We ran DD-PBE0 on O at an interstitial site in a-InGaZnO4 (local structure when q = 0: peroxide unit, one O bound to Ga/In at 1.91/2.13 Å, the other to In/In at 2.19/2.33 Å) (remark: a learned potential made the glass; not checked against measurements, and a related check on crystals missed; a single hole may be bound too weakly; one site in one model; includes a lasting rearrangement of the glass) and found that its effective correlation energy U is -0.66 eV. We ran TASK on missing N atom near the interface of an Al2O3 film on GaN(0001) (1.5 Å into the GaN from interface 1 (Ga-face (0001) GaN against Al2O3), site bonded to 4 Ga) (remark: one site in one model; the defect moves or rebonds away from this site; includes a wider rearrangement of the stack; the same calculation in HSE06 missed its lab check) and found that its effective correlation energy U (charge +1) is 2.81 eV and its effective correlation energy U (charge 0) is -1.10 eV. We ran TASK on a C dangling bond back-bonded to three Si atoms near the interface of SiO2 on the polar faces of 4H-SiC (model 2) (distance from interface 2 0.9 Å, within 4H-SiC, (000-1) C-face in contact with SiO2) (remark: one site in one model; the same calculation in HSE06 failed its lab check) and found that its effective correlation energy U (charge 0) is 1.78 eV. When interstitial H near the interface of Si3N4 on the polar faces of Al0.25Ga0.75N (5.8 Å into the Al0.25Ga0.75N from interface 2, the N face, (000-1), of Al0.25Ga0.75N against Si3N4, bonded to 1 N at charge +1, bonded to 3 Al at charge -1) is calculated with DFT (r2SCAN) (remark: one site in one model; the H stays a proton, with its electrons on the stack's own atoms; its depth differs with its charge; the same calculation in HSE06 missed its lab check), the effective correlation energy U (charge 0) is -2.62 eV. We ran DFT (r2SCAN) on interstitial O in amorphous In-Ga-Zn oxide (In:Ga:Zn = 1:4:1) (at a site where it rests at charge 0 as a peroxide ion, with O bonded to Ga at 1.90 Å, Zn at 2.00 Å, and O bonded to Ga at 2.00 Å, Ga at 2.18 Å) (remark: a learned potential made the glass; not checked against measurements, and a related check on crystals missed; a single hole may be bound too weakly; one site in one model) and found that its effective correlation energy U is 0.31 eV. When H_i near the a-HfO2/a-InGaZn4O7 interface (5.8 Å deep in the amorphous HfO2 measured from interface #2, number of bonds: 1 to O for charge +1 e, 2 to Hf for charge -1 e) is calculated with TASK (remark: one site in one model; its depth differs with its charge; the same calculation in HSE06 missed its lab check), the effective correlation energy U (charge 0) is -3.98 eV. We ran HSE06 (relaxed in HSE06) on amorphous In-Zn-O (In:Zn = 1:2) containing one interstitial O2 molecule (at the edge of a void, settling at charge 0 as a triplet O2 molecule attached by a 2.62 Å O–In bond, the remaining O having zero metal coordination) (remark: a learned potential made the glass; not checked against measurements, and a related check on crystals missed; one site in one model) and found that its effective correlation energy U is 0.30 eV. When a single N-for-O substitution in an amorphous oxide with cation composition In:Ga:Zn = 5:1:6 (O position, pre-defect bond distances (Å): 2.02 (Zn), 2.14 (In), 2.24 (Zn), 2.36 (In)) is calculated with HISS (remark: a learned potential made the glass; not checked against measurements, and a related check on crystals missed; a single hole may be bound too weakly; one site in one model), the effective correlation energy U is -0.25 eV. When Ga on As's site near the interface of pseudomorphic Al0.25Ga0.75As on GaAs(001) (4.9 Å into the Al0.25Ga0.75As from interface 1, at a site bonded to 1 Al + 3 Ga) is calculated with HISS (remark: one site in one model; the same calculation in HSE06 missed its lab check), the effective correlation energy U (charge 0) is 0.51 eV and the effective correlation energy U (charge -1) is 0.35 eV. When O interstitial in amorphous Ga-Zn-O (Ga:Zn = 2:1) (at a site where it rests at charge 0 as a peroxide ion, with O bonded to Zn at 1.94 Å, Ga at 2.20 Å, and O bonded to Ga at 1.90 Å, Zn at 2.00 Å) is calculated with HISS (remark: a learned potential made the glass; not checked against measurements, and a related check on crystals missed; a single hole may be bound too weakly; one site in one model), the effective correlation energy U is -0.86 eV. When H_i near the SiO2/Si(001) interface in model 2 (1.9 Å on the Si side of interface 2, coordinated by 2 Si at charge +1 and by 1 Si at charge -1) is calculated with hybrid DFT (HSE06) (remark: one site in one model; this method missed its lab check), the effective correlation energy U (charge 0) is 0.21 eV. When a threefold-coordinated Si atom (Si_3≡Si•) near the interface of ZrO2/SiO2 on Si(001) (0.7 Å inside the Si from interface 4, where its bottom (001) surface meets SiO2) is calculated with TASK (remark: one site in one model; the same calculation in HSE06 failed its lab check), the effective correlation energy U (charge 0) is 0.95 eV. When an interstitial O2 molecule in amorphous In-Ga oxide (In:Ga = 1:5) (at a site beside a void where it rests at charge 0 as a triplet O2 molecule, with O bonded to no metal, and O bonded to Ga at 2.34 Å) is calculated with hybrid DFT (HSE06) (remark: a learned potential made the glass; not checked against measurements, and a related check on crystals missed; one site in one model), the effective correlation energy U is 0.74 eV. We ran HISS on a single N-for-O substitution in an amorphous oxide with cation composition In:Ga:Zn = 1:3:2 (first shell of the O site before the defect is introduced: Ga at 1.85 Å, In at 2.09 and 2.09 Å) (remark: a learned potential made the glass; not checked against measurements, and a related check on crystals missed; a single hole may be bound too weakly; one site in one model) and found that its effective correlation energy U is 0.24 eV. We ran DD-PBE0 on interstitial O in amorphous In-Ga-Zn oxide (In:Ga:Zn = 3:1:2) (at a site where it rests at charge 0 as a peroxide ion, with O bonded to Ga at 1.95 Å, Zn at 2.38 Å, and O bonded to Zn at 1.98 Å, In at 2.40 Å, In at 2.50 Å) (remark: a learned potential made the glass; not checked against measurements, and a related check on crystals missed; a single hole may be bound too weakly; one site in one model; includes a lasting rearrangement of the glass) and found that its effective correlation energy U is -0.84 eV. When interstitial O2 in a-InGaZnO with In:Ga:Zn = 4:1:1 (at a void-edge site hosting molecular O2 (S = 1) at q = 0, neither O coordinated to a metal) is calculated with DD-PBE0 (remark: a learned potential made the glass; not checked against measurements, and a related check on crystals missed; one site in one model), the effective correlation energy U is -0.02 eV. When a-In-Ga-Zn-O (In:Ga:Zn = 2:3:1) containing an O_i defect (site forming a peroxide in charge state 0, one O bonded to two In (2.13 and 2.19 Å), the other to Ga (2.00 Å) and Zn (2.01 Å)) is calculated with DD-PBE0 (remark: a learned potential made the glass; not checked against measurements, and a related check on crystals missed; a single hole may be bound too weakly; one site in one model), the effective correlation energy U is -1.63 eV. When V_O near the a-HfO2/a-In3GaZn2O8 interface (interface 1, depth 2.5 Å into a-In3GaZn2O8, CN(In) = 3, CN(Zn) = 1) is calculated with DFT (r2SCAN) (remark: one site in one model; a lower structure may be missing; the same calculation in HSE06 missed its lab check), the effective correlation energy U (charge +1) is -0.23 eV. When a single N-for-O substitution in an amorphous oxide with cation composition In:Ga:Zn = 1:2:1 (O site, d(Ga–O) = 1.82, 1.85, 2.09 Å in the defect-free cell) is calculated with DFT (r2SCAN) (remark: a learned potential made the glass; not checked against measurements, and a related check on crystals missed; a single hole may be bound too weakly; one site in one model; includes a lasting rearrangement of the glass), the effective correlation energy U is -0.43 eV. We ran DFT (r2SCAN) on an O vacancy near the interface of a HfO2 and SiO2 bilayer on Si(110), HfO2 outermost (1.0 Å into the amorphous SiO2 from interface 2, the first interface of SiO2 with HfO2, at a site bonded to 2 Hf + 1 Si) (remark: one site in one model; includes a wider rearrangement of the stack; the same calculation in HSE06 missed its lab check) and found that its effective correlation energy U (charge +1) is -0.48 eV. We ran DFT (r2SCAN) on interstitial H near the Si0.5Ge0.5/Si(001) heterointerface, Si0.5Ge0.5 coherent with the Si substrate (1.4 Å from interface 1 toward the Si0.5Ge0.5 bulk, bonded to 1 Ge and 1 Si when q = +1, to 1 Si when q = -1) (remark: one site in one model; its depth differs with its charge; the same calculation in HSE06 missed its lab check) and found that its effective correlation energy U (charge 0) is -0.35 eV. We ran HSE06 (relaxed in HSE06) on O at an interstitial site in a-In2O3 (at a site where it relaxes in charge state 0 to a peroxide ion, with O–In bonds of 2.23, 2.31 and 2.49 Å on one O and 2.16 and 2.43 Å on the other) (remark: a learned potential made the glass; not checked against measurements, and a related check on crystals missed; one site in one model) and found that its effective correlation energy U is -0.67 eV. When missing O atom near the interface of a SiO2 film on GaN(1-100) (layer: amorphous SiO2, distance from interface 2: 2.2 Å, bonded atoms: 2 Si) is calculated with TASK (remark: one site in one model; the same calculation in HSE06 missed its lab check), the effective correlation energy U (charge +1) is -0.02 eV. When amorphous In-Ga-O (In:Ga = 2:1) containing one interstitial O2 molecule (at the edge of a void, settling at charge 0 as a triplet O2 molecule attached by a 2.46 Å O–In bond, the remaining O having zero metal coordination) is calculated with HSE06 (relaxed in HSE06) (remark: a learned potential made the glass; not checked against measurements, and a related check on crystals missed; one site in one model), the effective correlation energy U is 0.59 eV.